Computed values

Within HSE06, CuCsC2 in P42/mmc, #131 (+0.75% uniaxial strain along [110]) is found to have a calculated E_gap of 2.86 eV.

Within r2SCAN, Sn3Rh3Zr3Li2Na in Imm2, #44 is found to have a mean atomic volume of 17.2 Å3/atom.

Within PET-OMat-S (machine-learned potential), SnAu8 in I4/mmm, #139 is found to have a min. optical phonon freq. at Γ (imag. as negative) of 34.75 cm⁻¹.

Within r2SCAN, Zn2Cd2LaBa in P-3m1, #164 is found to have a calculated E_gap of 0.00 eV.

Within PBEsol, Nb2NaCsO6 in Pm, #6 (remark: doubtful: it relaxed to a cell whose proportions differ from the given one's by over 8%) is found to have an incompressibility of 61 GPa.

AgPtMo2 in Pmm2, #25 was studied in EAM (force field) (remark: without LO-TO splitting), where its top zone-centre optical mode equals 198 cm⁻¹.

Within r²SCAN+rVV10, Co3AlGe2 in P6/mmm, #191 is found to have a D(E) averaged from about 0.2 eV below to about 0.2 eV above EF of 0.643 states/eV per atom, a spin polarization ratio near the Fermi energy of -52.54 % and a largest local magnetic moment (spin contribution) of 0.220 μ_B.

Within HSEsol, Mn2Zn2S3Te in Pm, #6 is found to have a calculated E_gap of 0.89 eV.

PbTa2 in I4/mmm, #139 was studied in r²SCAN+SOC, where its enthalpy of formation equals 0.27 eV per atom.

TiNb3B4 in Cm was studied in optB86b-vdW (remark: doubtful: it includes the strain energy of another functional's geometry), where its mixing energy relative to NbB and TiB in the Cmcm structure equals -13.80 meV atom⁻¹.

Within HSE06, Rb2VF4 in I4/mmm (+0.5% biaxial strain in the (001) plane) is found to have a calculated E_gap of 3.23 eV.

Within r2SCAN, Ra4TeSeF4 in Cmmm, #65 (remark: doubtful) is found to have an electron effective mass m* of 0.26 mₑ.